We ran r²SCAN on LaPdCrO6 [P-31c] and found that its in-plane electron effective mass m*ab is 2.5 m0 and its electron mass parallel to the c-axis is 2.8 m0.
When MnPd9Sn2 [No. 123] is calculated with r²SCAN, the shear modulus is 50.3 GPa, the modulus of elasticity in tension is 137 GPa, the Poisson ratio is 0.36, the ρ_calc is 11.1 g/cc, the incompressibility K is 164 GPa and the universal anisotropy index (5G_V/GR + KV/KR − 6) is 1.2.